Computed values

When PF3 adsorbed on Ru(0001) already carrying 9.8 O adatoms per square nanometre (slab cell with a surface area of 1.02 nm²) is calculated with rev-vdW-DF2, the net Bader charge on the adsorbate is 0.11 e, the work function change on adsorption is -0.13 eV and the highest harmonic wavenumber of the adsorbate is 868 cm-1.